Computed values

Within HSE, a 2D form of Sn2SSe3 (keeping the W2SSe3 lattice) (remark: doubtful: this k-mesh is coarse for a metal) is found to have an E_vac − E_F of 5.63 eV.